Task: estimate the PBEsol ΔSCF on r2SCAN geometries result for the complex formed by a substitutional Bi atom and a substitutional Te atom in Si (charge +1, atom: Te with 6 Si at 2.55 to 3.18 Å and 1 Bi at 3.23 Å, part of the defect) (remark: such values missed their lab check, which had only other elements; one k-point can split like atoms by about 0.3 eV).
Answer: Te 3d BE shift referenced to the tellurium-on-silicon defect with charge +2 -1.14 eV